[r2SCAN meta-GGA] V12Zn3Ga (space group Pmmm): magnetization M = 0.00 μB per atom
[r2SCAN+rVV10 shifted to the HSE06 gap] Rb2MnSe2S (space group P-1): refractive index n at 46° from [010] (λ = 589 nm) = 2.04, n(589 nm) at 11° from the a axis = 1.95, refractive index (589 nm, 38° from c) = 2.76
[r2SCAN meta-GGA] Ag4 Ba2 Sr3 (space group P2_1/c, #14): average net Bader charge per Ba atom = 1.09 e, average net Bader charge per Sr atom = 1.22 e, average net Bader charge per Ag atom = -1.46 e
[r2SCAN meta-GGA] Ag4 S1 Se2 (space group C2/m, #12): imaginary part of the interband dielectric function at 3 eV = 5.6, imaginary part of the interband dielectric function at 5 eV = 9.2
[r2SCAN meta-GGA] Au1 Nb2 Ni2 (space group P4/mbm, #127): calculated E_gap = 0.00 eV
[r2SCAN shifted to the HSE06 gap] Al1 Cu1 O6 Te1 (space group P4_2nm, #102): calculated excess of the optical onset over the energy gap = 0.21 eV, photon energy at which the direct absorption coefficient reaches 10 μm⁻¹ = 2.69 eV, α at 589 nm (direct transitions only) = 0.00 per μm, theoretical maximum power conversion efficiency of a 0.5 μm thick solar cell from direct absorption = 12.9 %
[r2SCAN+rVV10] K2 S6 Sb2 U1 (space group C2/m, #12): E_form = -1.08 eV per atom
[HSE06 hybrid DFT] F2 O1 Sn2 (space group P2_1/m, #11): calculated minimum direct energy gap = 3.52 eV, calculated fundamental gap including spin–orbit effects = 2.10 eV, calculated spin-orbit-corrected direct band-gap energy = 3.51 eV